Simulation summary

Formula; Space group; Functional; ΔHf [eV/atom]
Sc2CoAl8; P4/mmm, no. 123; r2SCAN; -0.48
Tb2SeS; R3m; r2SCAN; -2.19